When Co(CO)₃(NO)_ad on the mixed Co–Si termination of CoSi(100) already covered by Si adatoms at an areal density of 13.7 nm⁻² (simulation cell of 1.17 nm² in the surface plane) is calculated with optB88-vdW//rev-vdW-DF2 (remark: the same calculation in rev-vdW-DF2 missed its lab check on clean surfaces; an adsorbed state may be short-lived), the adsorption energy (negative if bound) is -1.84 eV. We ran PBEsol on r²SCAN geometries on vacancy-mediated migration of Ti in IrO₂ (P4₂/mnm, #136) (occupying the Ir lattice site, associated with a missing Ir atom) (remark: the same calculation in r2SCAN missed its lab check; a lower path may be missing) and found that its activation energy of diffusion at a fixed vacancy concentration is 4.58 eV. When the Y(Ge)–F(O) pair in alpha-quartz GeO₂ (P3₁21, #152) (q = 0) is calculated with r2SCAN, the Bader charge of O (one atom 2.5 Å from the defect's centre) is -1.29 e, the Bader charge of Ge (one atom 2.7 Å from the defect's centre) is 2.52 e, the Bader charge of O (one atom 2.7 Å from the defect's centre) is -1.30 e, the Bader charge of O (one atom 2.8 Å from the defect's centre) is -1.29 e, the Bader charge of O (one atom 2.9 Å from the defect's centre) is -1.28 e and the Bader charge of O (one atom 3.1 Å from the defect's centre) is -1.25 e. We ran PBEsol on HSE06 geometries on the S(N)–Ga(Al) pair in AlN (q = 0, S = 1/2, approximate Cs symmetry) and found that its net spin on all the Al atoms is 0.31 electrons, its net spin on all the Ga atoms is 0.24 electrons, its net spin on all the N atoms is 0.45 electrons and its net spin on all the S atoms is 0.00 electrons. We ran G0W0@ωB97X-D3(BJ)//ωB97X-D3(BJ) on gaseous AlPhCl2 (name: dichloro(phenyl)aluminium) (remark: not checked against measurements) and found that its binding energy of occupied level 8 (counted from the highest, with levels of like energy grouped) is 12.9 eV, its binding energy of occupied level 9 (counted from the highest, with levels of like energy grouped) is 13.4 eV, its binding energy of occupied level 10 (counted from the highest, with levels of like energy grouped) is 13.9 eV, its binding energy of occupied level 11 (counted from the highest, with levels of like energy grouped) is 14.7 eV, its binding energy of occupied level 12 (counted from the highest, with levels of like energy grouped) is 15.1 eV and its binding energy of occupied level 13 (counted from the highest, with levels of like energy grouped) is 15.2 eV. We ran DD-PBE0 on HSE06 geometries on the Oᵢ–Ti(Zr) pair in monoclinic ZrO₂ (P2₁/c, #14) (charge +1, spin 1/2, about C1 symmetry, nucleus: Zr with 8 O at 2.10 to 2.37 Å, 2.2 Å from the atom with the most spin) (remark: the isotropic part lacks core polarization) and found that its axial ⁹¹Zr hyperfine coupling b (A∥ = a + 2b) is -0.24 MHz. When the Zr(Si)–P(Si) pair in alpha-quartz SiO₂ (P3₂21, #154) (charge 0, spin 1/2, about C1 symmetry, nucleus: Si with 4 O at 1.60 to 1.63 Å, 3.0 Å from the atom with the most spin) is calculated with DD-PBE0 on HSE06 geometries (remark: this charge is never the stable one; the isotropic part lacks core polarization), the isotropic ²⁹Si hyperfine coupling a is -5.97 MHz and the axial ²⁹Si hyperfine coupling b (A∥ = a + 2b) is -0.60 MHz. When a single Ag adatom at a B step (with a triangular microfacet) of Zn(0001) is calculated with RPBE (remark: the same calculation in r2SCAN+rVV10 missed its lab check on metal adatoms), the adsorption energy at the step's foot, from the free atom (negative if bound) is -1.800 eV. We ran ωB97M-V/SMD//B3LYP-D4 on the first transition state in the aqueous cleavage of the In-O bond of In(OH)2(H2O)-OIn(OH)2(H2O) (a cluster model of In2O3) by NH2OH (by its O) (3 further explicit waters, etchant at 1 mol/L, a path on which the metal first binds the new group; at this point: In-N forms) and found that its In-O Wiberg bond order (bond to the leaving group) is 0.37, its intrinsic atomic orbital charge on the central In is 1.56 e, its intrinsic atomic orbital charge on the leaving O is -0.90 e and its In-N Wiberg bond order (forming bond) is 0.10. We ran RPBE//r²SCAN+rVV10 on the reaction Cl(g) → Cl(surface) on Cl/ZrN(100) with 7.2 Cl atoms nm⁻² adsorbed on the originally clean surface (lateral cell area of 0.84 nm²) (remark: not checked against measurements) and found that its mean reaction energy (from zero up to this coverage) is -3.65 eV. We ran harmonic transition-state theory on RPBE//rev-vdW-DF2 on the reaction Me-amd* → CH3NC(CH3)NCH2* + H* on Ru(10-15) precovered with 17.7 Si per nm² (1.35 nm² cell, Me-amd: N,N'-dimethylacetamidinate) (remark: an adsorbed state may be short-lived; the surface itself rearranges; the layer rearranges into a lower form than its reference; the layer is metastable; a lower path, on which other bonds change too, may exist) and found that its log10 of the backward rate constant in s⁻¹ (300 °C, per site at unit coverages) is -5.1. We ran transition-state theory on PBEsol on a single indium adatom at an A-type step, with its square microfacet, on Rh(111) (remark: the same calculation in r2SCAN+rVV10 missed its lab check on barriers) and found that its rate per path of descending the step by a hop (25 °C) is 7.4e+06 s⁻¹, its rate per path of descending the step by a hop (100 °C) is 8.1e+07 s⁻¹, its rate per path of descending the step by a hop (250 °C) is 1.2e+09 s⁻¹ and its rate per path of descending the step by a hop (400 °C) is 5.6e+09 s⁻¹.